Computed values

Q: What does DFT (PBEsol) give for amorphous Ir50Ta50 (melt-quenched) (remark: a learned potential made the glass)?
A: The typical distance from Ir to the nearest Ir is 2.68 Å, the typical distance from Ir to the nearest Ta is 2.57 Å and the typical distance from Ta to the nearest Ta is 2.88 Å.